When Cd₄SSe₂Te in R3m, rhombohedral (constrained to the Hg₄SSe₂Te lattice) is calculated with DFT (r2SCAN), the minimum optical phonon frequency ω_min at the Γ point (imaginary modes negative) is 26.20 1/cm.